compound	space group	method	reflectivity at 450 nm [%]	reflectivity at 550 nm [%]	reflectivity at 633 nm [%]	reflectivity at 650 nm [%]
Ti4Rh5Zn	P4/mmm	DFT-r2SCAN	50	46	44	44
HfCoRuGa	F-43m	DFT-r2SCAN	48	45	53	54
Al4 B1 Pt1	I41/amd	DFT-r2SCAN	45	41	37	37
Hf1 In2 Mg1	P4/mmm	DFT-r2SCAN	56	56	57	57